At the DFT-PBEsol level, CdZnSn2O6 (space group R3) (biaxially strained by +2% in the (10-10) plane) shows a theoretical bandgap energy of 1.1 eV.

At the PBE+U level, NaCaVO4 (space group Cmcm) shows a magnetic moment per atom of 0.0 μB per atom.